Computed values

When Pd5SnSi (P4/mmm) is calculated with r2SCAN, from the optical spectrum, the intraband plasma energy ħω_p is 3.57 eV.
We ran HSE06 on triclinic LiSiAsO5 (P-1, no. 2) and found that its theoretical E_g (direct) is 5.90 eV.
We ran r2SCAN+rVV10 on orthorhombic Y3BiTe2 (Immm, no. 71) and found that its cell volume per atom is 29.7 Å^3/atom.
When rhombohedral molybdenum(VI) oxide (R-3c, no. 167) is calculated with Meep, on r2SCAN with the gap of HSE06, the wire grid polarizer contrast ratio at 248 nm is 30.7 dB and the transmission of the wire grid at 248 nm is 46 %.
When orthorhombic NaGeB3 (Pnnm, no. 58) is calculated with r²SCAN, the ρ_calc is 3.46 g/cm^3, the E_hull (compound itself excluded from the hull) is 41 meV atom⁻¹ and the cohesive energy is 4.80 eV per atom.
We ran DD-r2SCANH with spin-orbit coupling on RbSbF4 (Ama2) and found that its difference between the lowest direct and fundamental band gaps (E_dir − E_g) in DD-r2SCANH is 0.11 eV.
We ran r²SCAN on tetragonal Th2Pa2SnN4Te (P4/mmm, no. 123) and found that its ρ_calc is 9.89 g/cm^3, its E_hull (compound itself excluded from the hull) is 26 meV atom⁻¹, its cohesive energy is 6.72 eV per atom and its N(E_F) is 0.10 per eV per atom.
We ran r2SCAN+rVV10 on tetragonal Tb5BS4 (I4/m, no. 87) and found that its G is 66 GPa and its Young's modulus of elasticity is 162 GPa.
When an orthorhombic Ga2SbAs(120) slab (Pna21, no. 33) is calculated with r2SCAN+rVV10, the ionisation energy is 4.90 eV.
When Ta3V3C (Fd-3m) is calculated with PBEsol, the cell volume per atom is 13.9 Å^3/atom.
When triclinic Si3B4O12 (P1, no. 1) is calculated with r2SCAN+rVV10, the G is 18.5 GPa and the Young's modulus of elasticity is 44 GPa.
When Al2W3(PO4)2S6 (P321) is calculated with r2SCAN+rVV10, the ρ_calc is 4.82 g/cm^3, the E_hull (compound itself excluded from the hull) is 32 meV atom⁻¹ and the cohesive energy is 5.87 eV per atom.